| crystal | symmetry | case | theory | result | experiment |
|---|---|---|---|---|---|
| Tl-doped SnO (10^19.2 cm⁻³) grown at 650 °C with an anion share of 1 | - | - | r2SCAN | log10 of the holes per cm³ 19.44; log10 of the compensating charge per cm³ 13.57 | - |
| TlAlS2 | C2/m | - | HSE06 hybrid DFT | computed least direct gap 3.27 eV; density 4.40 g/cm³; energy above competing phases 15 meV/atom | - |
| Ba3Al2Ge2 | Immm | - | r2SCAN+rVV10 | density 4.59 g/cm³; energy above competing phases -21 meV/atom; cohesive energy 3.78 eV/atom; states at Fermi level 0.38 per eV per atom | - |
| CaNH | Pnma | - | r2SCAN meta-GGA | density 2.68 g/cm³; energy above competing phases 32 meV/atom; cohesive energy 3.96 eV/atom | - |
| Heusler LuPd2Sn | - | (111) facet | r2SCAN meta-GGA | surface energy 1.4 J/m2 | - |
| SrNpN2 | R-3m | - | r2SCAN meta-GGA | volume 17 Å³/atom | - |
| ThTa2O4N2 | C2/m | - | vdW-DF3-opt2 | volume 14 Å³/atom | - |
| TlSbF8 | P-1 | - | r2SCAN, averaged at 300 K | mean hole mass 11.95 mₑ | - |
| LiBaPt | P4/nmm | - | r2SCAN+rVV10 | density 7.80 g/cm³; cohesive energy 3.92 eV/atom; states at Fermi level 0.477 per eV per atom | - |
| rock-salt YS | Fm-3m | - | r2SCAN meta-GGA | density 4.76 g/cm³; cohesive energy 5.80 eV/atom; states at Fermi level 0.45 per eV per atom | density = 4.83 g/cm³ |
| Mg2BiI | I-42d | - | r2SCAN+rVV10 | density 4.34 g/cm³; energy above competing phases 156 meV/atom; cohesive energy 2.40 eV/atom | - |
| AsClF4 | P1 | - | r2SCAN+rVV10 | electron effective mass 1.09 m_e | - |
| Bi2Hg5Si4F36 | P-3 | - | r2SCAN meta-GGA | magnetic moment 0.0 μB/atom | - |
| wurtzite ZnO | P63mc | - | r2SCAN+rVV10 | magnetic moment 0.0 μB/atom | ZnO (P63mc): saturation moment per atom = 0.0045 μB (298 K, defect-induced, 480 nm sputtered oxygen-tuned film; thicker films diamagnetic, SQUID magnetometry) |
| spinel Y2CdSe4 | Fd-3m | - | r2SCAN meta-GGA | magnetic moment 0.0 μB/atom | - |
| SiO2: α-quartz with 1 B added, and 1 O and 1 Si removed, in charge state −1, structure 7a5c55 | - | - | PBEsol | energy from the start -4.25 eV | - |